[r²SCAN+rVV10] a free-standing (100) film of 6 cation layers cut from polar orthorhombic (Pca21) Hf0.5Zr0.5O2, polar axis c, Hf and Zr in alternate planes, at -3% biaxial strain, bare (remark: not checked against measurements): polar displacement in the film's middle as a share of the bulk's (along the bulk's direction) = 87 %, polar displacement of the cations relative to the anions in the film's middle (in-plane magnitude) = 0.296 Å, polar displacement of the cations relative to the anions in the film's middle (toward the positive face) = 0.005 Å
[r²SCAN+rVV10//rev-vdW-DF2] phase change BiI₃ (solid) → BiI₃ (gas), layered solid with R3̄ symmetry and 2 formula units per primitive unit cell (remark: the same calculation in rev-vdW-DF2 missed its lab check on differences between like compounds): static sublimation energy (no vibrations) = 150.0 kJ/mol, sublimation enthalpy at 298 K = 145.1 kJ/mol
[HSE06] defect complex of an oxygen vacancy and an added nitrogen atom near the a-Al₂O₃/a-InGaZn₄O₇ heterointerface, 1.0 angstroms inside the InGaZn₄O₇ (amorphous) from interface 1 (remark: one site in one model; a lower structure may be missing; not checked against measurements): binding energy (positive if bound) relative to a free N atom (Fermi level at the CBM of amorphous InGaZn4O7) = 5.85 eV
[PBEsol on HSE06 geometries] anatase titanium dioxide, point defect N_O, charge 0, spin 1/2, about C2v symmetry, nucleus: O with 3 Ti at 1.92 to 1.99 Å, 3.12 Å from the atom with the most spin, mean of 2 alike (remark: this charge is never the stable one; the sign means little, as η is near 1): quadrupole coupling eQVzz/h of ¹⁷O = -0.80 MHz
[r²SCAN on r²SCAN+rVV10 geometries] organosilicate glass (SiCOH) with two methyl groups to three Si (modelled as Si27C18O45H54), reaction Si-O + HCl → Si-Cl + H-O of one molecule with one Si-O bond, at one 1.65 Å bond picked for a low transition state, with the attacked Si bonded to 3 O and 1 C, and the leaving O to 2 Si at an angle of 127° to the bond (remark: not checked against measurements; the glass is a bond-switching model): energy of the molecule beside the bond before it reacts (relative to the free gas and the empty glass) = 0.01 eV
[PBEsol] substitutional H on the O site in the Pt(111)/m-HfO₂(010)/Pt(111) metal–insulator–metal stack, site coordinated to 2 Hf and 1 Pt, 1.7 Å from the electrode's surface plane at interface 1, 9.4×10¹³ cm⁻² (remark: one site in one model; only its sign was checked against measurements): shift of the electron barrier (positive if the effective work function rises) = -0.25 eV
[r²SCAN+rVV10] w-Al₀.₅₀₀Ga₀.₅₀₀N with a 180° domain wall on (101̄0), zigzag inversion domain boundary (IDB*), single random configuration of 216 sites: lattice constant a (of a single domain) = 3.138 Å, lattice constant c (of a single domain) = 5.083 Å
[rev-vdW-DF2] adlayer of atomic Si on Si/Ti-terminated C54-TiSi2(131) (axes a < b < c), slab area 1.11 × 10⁻¹⁴ cm² per cell: work function (10.9 per nm²) = 4.85 eV, mean Bader charge per adsorbate (10.9 per nm²) = -0.12 e, work function (13.6 per nm²) = 4.72 eV, mean Bader charge per adsorbate (13.6 per nm²) = -0.10 e, work function (16.3 per nm²) = 4.49 eV, mean Bader charge per adsorbate (16.3 per nm²) = -0.10 e
[rev-vdW-DF2] adsorbed SiH₂F on Mo(111): net Bader charge on the adsorbate = -0.78 e, work function change on adsorption (one adsorbate per 1.2 nm²) = 0.18 eV, highest harmonic wavenumber of the adsorbate = 1414 cm-1
[ωB97M-V/C-PCM//B3LYP-D4] oxidative attack of aqueous HO₂⁻ on the Ge–H bond of GeF₃-H, 3 extra explicit H2O, [etchant] = 1 M, multistep oxidation pathway (remark: this method missed its lab check): Gibbs energy of the reactant complex relative to the separated reactants (25 °C) = 41.1 kJ/mol, Gibbs energy of the first intermediate relative to the separated reactants (adduct, 25 °C) = -16.8 kJ/mol, Gibbs energy of the second transition state relative to the separated reactants (4 H transfers, 25 °C) = -0.6 kJ/mol, Gibbs energy of the second intermediate relative to the separated reactants (adduct, 25 °C) = -81.7 kJ/mol, Gibbs energy of the third transition state relative to the separated reactants (Ge-O forms, 25 °C) = -72.2 kJ/mol, Gibbs energy of the third intermediate relative to the separated reactants (adduct, 25 °C) = -76.4 kJ/mol
[transition-state theory on rev-vdW-DF2//r²SCAN+rVV10] methyl-terminated amorphous SiO₂ with residual OH (2.8 Si-CH₃ and 1.4 OH per nm²), a model of SiOCH, reaction C-H* + RuO4 → C-(RuO4·H)* at a full inhibitor layer of (dimethylamino)trimethylsilane (bound by SiMe3(NMe2) + H* → SiC3H9* + C2H7N; 0.7 per nm²), 1.45 nm² surface unit cell, gas-phase pressure of 10 Pa (remark: not checked against measurements; one patch of a glass that a learned potential made; the product can fall back, so it assumes a further step that takes 1 s; the slab may have a lower form; with estimated vibrations): log10 of the net rate per site in s⁻¹, ignoring competing reactions (150 °C) = -9.2, log10 of the net rate per site in s⁻¹, ignoring competing reactions (250 °C) = -8.4, log10 of the net rate per site in s⁻¹, ignoring competing reactions (350 °C) = -9.1
[rev-vdW-DF2//r²SCAN+rVV10] bare W(110), reaction [C2H3O2]* + Hf(OiPr)4 → OiPr* + [C2H3O2]Hf(OiPr)3* (Hf(OiPr)4 = tetraisopropoxohafnium) at a full inhibitor layer of acetic acid (bound by AcOH → C2H3O2* + ½ H2; 7.4 per nm²), less one molecule per cell,, 1.48 nm² cell (remark: not checked against measurements; from a constrained structure, not a true saddle): transition-state energy (relative to the separated reactants) = 4.14 eV, activation barrier (from the adsorbed state) = 4.78 eV